Simulation summary

free-standing (110) film of 5 cation layers cut from zinc blende (F-43m) AlN, Miller indices referred to a 4.4 × 4.4 × 4.4 Å cell, clean surface by PBEsol on r2SCAN+rVV10 geometries (remark: not checked against measurements) -> surface energy (mean of both faces) 2.47 J/m^2, total energy minus that of bulk wurtzite (B4, P63mc) 873.2 meV per cation, energy of the crystal that it was cut from relative to the bulk wurtzite (P63mc) phase 44.7 meV per cation, abs. face-to-face vacuum-level offset 0.00 eV
6-cation-layer rutile (P42/mnm) TiO2(100) slab in vacuum, 2×2 cell, with 1 × (O replaced by 2 F) on each face per 54 Å² cell by LDA on r2SCAN+rVV10 geometries (remark: not checked against measurements) -> surface energy (mean of both faces, relative to the crystal and free HF and H2O at 0 K) 0.59 J/m^2, oxygen-to-fluorine substitution energy of the bare film per O replaced by 2 F (reactant HF, byproduct H2O, negative if favorable) -1.632 eV, abs. face-to-face vacuum-level offset 0.03 eV